Calculated properties

The tin–iron complex (Sn_{Ga}–Fe_{Ga}) in alpha-GaN (charge q = 0, electron spin 2, symmetry ≈ Cs) was studied in HSE, where its net spin on all the Fe atoms equals 3.64 electrons, its net spin on all the Ga atoms equals 0.07 electrons, its net spin on all the N atoms equals 0.29 electrons and its net spin on all the Sn atoms equals 0.00 electrons. Within r2SCAN+rVV10, a free-standing (011) film of 8 cation layers cut from polar orthorhombic (Pca21) ZrO2 (polar axis c, with 1 × (3 O replaced by 2 N) on each face per 38 Å² cell) (remark: not checked against measurements) is found to have a mean bond length of O bound to 2 cations (at the polarization's positive face) of 2.03 Å and a mean Bader charge of O bound to 2 cations (at the polarization's positive face) of -1.33 e. Within RPBE, tin cluster (n = 5) on a bare ZrN(100) substrate (lowest-energy geometry found, no chemical reaction with the support) (remark: the same calculation in r2SCAN+rVV10 missed its lab check; the program warned about an electronic state) is found to have an energy to detach one atom as an isolated adatom of 0.05 eV. The reaction H2O → OH* + H* (dissociative adsorption) on TiN(100) surface without adsorbates (1.16 nm² surface cell) was studied in transition-state theory on RPBE//r2SCAN+rVV10 (remark: r2SCAN+rVV10 missed its lab check on barriers; its electronic state is in doubt), where its log10 of the rate of crossing the barrier in s⁻¹ (from the gas at 1 Torr, per free site, 200 °C) equals -0.3, its log10 of the rate of crossing the barrier in s⁻¹ (from the gas at 1 Torr, per free site, 300 °C) equals 0.2 and its log10 of the rate of crossing the barrier in s⁻¹ (from the gas at 1 Torr, per free site, 400 °C) equals 0.5.